DFT results

beta-Si<sub>3</sub>N<sub>4</sub>, silicon-site carbon (CSi), charge 0, atom: N with 1 C at 1.52 Å and 2 Si at 1.76 to 1.77 Å, 1.5 Å from the defect; r2SCAN; net Bader charge on N in the ground state -1.82 e; N Bader charge variation ΔQ with respect to the perfect lattice 0.49 e